Simulation summary

Within HSE06 + SOC, the Sb_Si defect coordinated to 1 Ge and 3 Si at site 2 in plane 3 of Si₀.₅Ge₀.₅/a-Ti₀.₃₃(Si,Ge)0.67 junction sample 4 is found to have a segregation energy E_seg from the bulk of -0.54 eV and an electron SBH shift of -0.459 eV.

O on Hf(0001) under -4% strain was studied in the mean of r2SCAN and BEEF-vdW, where its Ead of O at 1/4 ML coverage equals -6.07 eV, its differential O adsorption energy from 1/4 to 1/2 ML equals -5.78 eV, its E_ads(O) from 1/2 to 1 ML equals -5.01 eV, its adsorbate-induced work function change at 1/4 ML equals -0.26 eV, its vertical vibrational frequency of oxygen at a coverage of 1/4 monolayer equals 453 cm⁻¹ and its E(swapped) − E(unswapped) for the top two layers under oxygen equals 0.00 eV atom⁻¹.

Within PET-MAD (a learned potential), a Σ5(210) grain boundary in Cu with its roomy atom taken out and its tight atom taken out, in a 2-fold cell is found to have a segregation energy per defect of -1.19 eV and a GB expansion eGB of 0.337 Å.

a substitutional aluminum impurity at the Si₀.₅Ge₀.₅/amorphous Ti₀.₆₂(Si,Ge)0.38 junction (sample 4, atomic plane 2, germanium site 4, adjacent to 2 titanium, 1 germanium and 3 silicon atoms) was studied in PET-MAD (a learned potential, unrelaxed), where its segregation energy E_seg from the bulk equals -0.606 eV.

Within HSE06 (our DFT code, unrelaxed), sample 14 of silicon contacted by amorphous Ti₀.₅₀Si₀.₅₀ with the Si atom at site 3 of plane 1 (adjacent to 4 Ti and 2 Si) replaced by Se is found to have a segregation energy E_seg from the bulk of -1.99 eV and an electron SBH shift of -0.0764 eV.

a (11-22) grain boundary in Ru with O for its roomy atom was studied in PET-MAD (a learned potential), where its segregation energy per defect equals -0.227 eV and its GB expansion eGB equals 0.570 Å.

Within r2SCAN (VASP, relaxed), Se for Si in the film (site 4, with 4 Ti and 2 Ge as neighbours) at a contact of amorphous Ti0.50(Si,Ge)0.50 on Si0.5Ge0.5, sample 14 is found to have a segregation energy E_seg from the bulk of -2.17 eV, an electron SBH shift of 0.0981 eV and a change in volume relative to the undoped structure of 5.37 Å^3.

a (10-14) grain boundary in Ru, second form, with C in hole 2 and its tight atom taken out was studied in PET-MAD (a learned potential), where its segregation energy per defect equals -1.22 eV, its grain-boundary energy γGB equals 1.48 J m-2 and its GB expansion eGB equals 0.514 Å.